Simulation summary

an isolated pair of neutral As and La atoms, lowest electronic state found, relative to the separate atoms | scalar-relativistic LDA (remark: not checked against measurements) | interaction energy at a separation of 0.7 Å 872.7 eV | interaction energy at a separation of 0.8 Å 522.4 eV | interaction energy at a separation of 0.9 Å 323.6 eV | interaction energy at a separation of 1 Å 209.5 eV | interaction energy at a separation of 1.1 Å 139.3 eV | interaction energy at a separation of 1.2 Å 93.29 eV
H<sub>2</sub>S adsorbed on dehydrated a-SiO<sub>2</sub> with strained, exposed Si sites and a free OH density of 1.4 nm⁻², coverage 0.69 per nm², intact | RPBE-D3//r²SCAN+rVV10 (remark: the same calculation in r2SCAN+rVV10 missed its lab check; one small patch, and a learned potential made the glass; the surface is metastable, as it has a lower form) | adsorbate binding energy E<sub>b</sub> (more negative = stronger binding) -0.42 eV
bare Mo(110) slab, reaction Hf(NMe2)4 → C8H23HfN4* + H* (by C-H scission; Hf(NMe2)4 = tetrakis(dimethylamido)hafnium) at a full inhibitor layer of bis(dimethylamino)dimethylsilane (bound by SiMe2(NMe2)2 → SiC6H17N2* + ½ H2; 2.0 per nm²), 1.54 nm² cell | r²SCAN+rVV10 (remark: an unconfirmed saddle; the inhibitors move aside, over an unknown barrier) | C–H distance of the forming or breaking bond in the activated complex 1.86 angstrom | H–Mo distance of the forming or breaking bond in the activated complex 2.15 angstrom | C–Mo distance of the forming or breaking bond in the activated complex 3.29 angstrom
amorphous In-Ga-Zn oxide (In:Ga:Zn = 1:3:2), O atom (bonded to 1 In, 2 Ga and 1 Zn; 2.60 Å from the defect) at an O vacancy (charge +2; the missing O was bonded to 1 In, 1 Ga and 1 Zn; nearest metals Zn at 1.7 Å, Ga at 2.0 Å, In at 2.3 Å, Ga at 2.6 Å and Ga at 2.8 Å) | r2SCAN (remark: not checked against measurements; a learned potential made the glass; without the cell's charged background, about 0.2 eV higher per unit of positive charge; with the core hole its sign may differ) | initial-state O 1s core-level shift (CLS) from the mean O binding energy in the defect-free film 0.84 eV | O 1s binding energy shift without final-state effects, relative to the same atom in the absence of the defect 0.84 eV